gaseous BeO⁻, doublet, anion of: beryllium monoxide | ωB97X-D3(BJ) | Be-O distance 1.367 Å
gaseous BeO⁺, doublet, cation of: beryllium monoxide | ωB97X-D3(BJ) | Be-O distance 1.427 Å
gaseous BeO, name: beryllium monoxide | ωB97X-D3(BJ) | Be-O distance 1.325 Å